Computed values

perovskite CaTiO3 with 1 Sr for Ca and 1 Hf for Ti in 8 formula units, one quasi-random cell, stress-free, space group P1, pseudocubic axes a ≤ b ≤ c, single domain at 0 K and fixed strain
functional: LDA
remark: the same calculation in r2SCAN+rVV10 missed its lab check; the perovskite cell's tilts and polarity may come from its cation order; the cell is polar, so this may be a frozen ferroelectric's response; r2SCAN+rVV10 overestimates undoped CaTiO3's permittivity
mean static permittivity: 200
static permittivity along a: 227
static permittivity along b: 259
static permittivity along c: 114